Computed values

crystal, symmetry, functional, formation energy from the elements [eV per atom]
Ni2GeTe5, "P63/mmc, hexagonal", r²SCAN+rVV10, -0.11
CuAu-ordered In0.5Al0.5As, "P-4m2, tetragonal", r²SCAN+rVV10, -0.47
Ni3InP5, Pmn21, r²SCAN+rVV10, -0.38
Pt5TiTe2, "I4/mmm, tetragonal", r²SCAN+rVV10, -0.65
Cr2CAs, "R-3m, rhombohedral", DFT-r2SCAN, -0.09
Sc3MgPtP5, R3m, r²SCAN+rVV10, -1.18
Ti3GaO6, "C2/m, monoclinic", r²SCAN+U, -2.94
Al2HfS5, P63mc, r²SCAN+rVV10, -1.44